DFT results

Crystal & Symmetry & Case & Functional & Remark & Result \\
\hline
Pt(CH3)3Cp adsorbed on Pt(111) & - & - & rev-vdW-DF2 & this method missed its lab check on binding energies & harmonic free energy of adsorption at 10 Pa (200 °C) 0.11 eV; harmonic free energy of adsorption at 10 Pa (300 °C) 0.40 eV; harmonic free energy of adsorption at 10 Pa (400 °C) 0.68 eV \\
Ru & P63/mmc & Mn_Ru–Mn_Ru defect pair, 96 atoms in the defect-free supercell & RPBE on rescaled r²SCAN geometries & not checked against measurements; the functionals find different magnetic states; only an order of magnitude, with no vibrational entropy & log10 of the equilibrium pairing constant (the pairs' concentration over the product of the lone atoms', all per host atom, in dilute solution at 100 °C) 1.6; log10 of the equilibrium pairing constant (the pairs' concentration over the product of the lone atoms', all per host atom, in dilute solution at 400 °C) 1.4 \\
hydrogen-covered germanium (001) 2×1 surface & - & reaction SiH3CH3(g) + H* → SiH2CH3* + H2(g) (exchange with a surface group; the two bonds swap partners) at a surface Sn atom next to Ge, periodic surface cell, 2.56 nm² & ωB97M-V//r²SCAN+rVV10 & not checked against measurements & adsorption energy before reaction (negative if bound) -0.32 eV; reaction energy (from the separated reactants to the separated products) -0.35 eV; reaction energy (from the separated reactants to the adsorbed products, before desorption) -0.37 eV; desorption energy of the gaseous product 0.02 eV \\
amorphous indium zinc oxide with an atomic In:Zn ratio of 2:1 & - & In atom (bonded to 5 O; 2.43 Å from the defect) at an O vacancy (charge +2; the missing O was bonded to 4 In and 1 Zn; nearest metals Zn at 2.3 Å, In at 2.4 Å, In at 2.4 Å, In at 2.5 Å and In at 2.8 Å) & LAK on r²SCAN geometries & such values missed their lab check, which had only other elements; a learned potential made the glass; includes a lasting rearrangement of the glass; the sign means little, as η is near 1 & quadrupole coupling C_Q of ¹¹⁵In -292 MHz \\
reaction H2* → 2 H* on Si-terminated IrSi(011) (axes b < a < c) precovered with 15.3 Si per nm² & - & cell cross-section 1.57 nm^2 & harmonic transition-state theory on rev-vdW-DF2 & this method missed its lab check on clean surfaces' barriers; a stray imaginary mode, so a lower structure may lie near; the layer is metastable & log10 of the forward rate constant in s⁻¹ (200 °C) 3.4; log10 of the forward rate constant in s⁻¹ (300 °C) 4.4; log10 of the forward rate constant in s⁻¹ (400 °C) 5.1 \\
zinc blende GaN with Zn on 4.17% of the cation sites and Ge on 4.17% of the cation sites & - & stress-free, one quasi-random Ga44Zn2Ge2N48 cell & DFT-PBEsol & not checked against measurements & lattice constant a 4.499 Å \\
free monolayer of h-BN & - & one impact of a neutral 25 eV F atom, incident along the normal, on a line that passes 0.71 Å from B at the top and 0.73 Å from N at the top, slab at 0 K, depths below the host's highest atom, negative above it & r²SCAN molecular dynamics & one trajectory, not a mean & distance from the projectile to its nearest atom (at 0.6 fs) 3.04 Å; distance from the projectile to its nearest atom (at 4.5 fs) 2.43 Å; distance from the projectile to its nearest atom (at 8.4 fs) 1.83 Å; distance from the projectile to its nearest atom (at 12.4 fs) 1.27 Å; distance from the projectile to its nearest atom (at 15.1 fs) 1.07 Å; distance from the projectile to its nearest atom (at 20.8 fs) 1.44 Å \\
bare (111)-oriented copper surface & - & intact adsorbed SiF3, adsorption density 1.14 nm⁻² & r²SCAN on r²SCAN+rVV10 geometries & - & work function with the adsorbate 5.57 eV \\
diffusion of the interstitial C along the (112)[1-10] symmetric tilt grain boundary in θ-CuAl2 & - & - & DFT (r2SCAN) & not checked against measurements; some host atoms leave their sites in the lowest form & migration barrier (along [1-10]) 1.54 eV; migration barrier (along [11-1]) 1.54 eV; migration barrier in the easiest direction minus the bulk's 0.69 eV; migration barrier in the easiest direction minus the bulk's, plus the segregation energy 0.40 eV \\
amorphous Ga2O3 & - & O atom (bonded to 3 Ga at 1.85 Å), quenched sample no. 6, free of defects & LAK on r²SCAN geometries & such values missed their lab check; a learned potential made the glass & quadrupole coupling C_Q of ¹⁷O 5.14 MHz \\
amorphous indium zinc oxide with an atomic In:Zn ratio of 1:2 & - & Zn atom (neighbours O at 1.92, 2.01, 2.14 and 2.25 Å; H at 1.69 Å; nearest metal Zn at 2.80 Å; 1.69 Å from the defect) at an O vacancy holding one H (charge +1; as H on metal; the missing O was bonded to 1 In and 3 Zn; nearest metals Zn at 1.7 Å, Zn at 2.0 Å, Zn at 2.3 Å, In at 2.8 Å and In at 3.1 Å) & LAK ΔSCF on r²SCAN geometries & not checked against measurements; a learned potential made the glass; includes a lasting rearrangement of the glass; without the cell's charged background, about 0.2 eV higher per unit of positive charge & core-level Zn 2p binding-energy shift (relative to its element's mean in the defect-free film) 0.11 eV \\
Ge(111) with one H bonded to every outermost Ge atom & - & etch step Br2(g) → Br (on a further Ge) + Br (on the site's own Ge), with the surface's Ge-Ge and Ge-Ge (the named bond) parted (the first reaction of Br2 near the Ge-Ge back bond of (*Ge)2GeBr2; once the site has reacted with 1 HBr), 1.25 nm^2 surface supercell & r²SCAN+rVV10 & - & Br-Br distance at the transition state (a bond that the reaction breaks) 2.48 Å; lower bound on the transition state's imaginary frequency 50 cm-1 \\